{"compound": "fluorinated m-HfO2(-111), F areal density 18.3 × 10¹⁴ cm⁻²", "system": "reaction Hf(NMe2)* + 3 F* → Hf vacancy + HfF3(NMe2)(g) at a top Hf atom (originally bonded to 6 F; already out on the surface, 6.3 Å from its lattice site), restructured surface, 1.31 nm² supercell", "method": "HSE06-D3(BJ)//r2SCAN+rVV10", "remark": "not checked against measurements; includes a rearrangement of the surface; the surface has many rebuilt forms, and lower ones may exist; the surface is metastable, as it has a lower form", "E_des of the etch product [eV]": 2.70}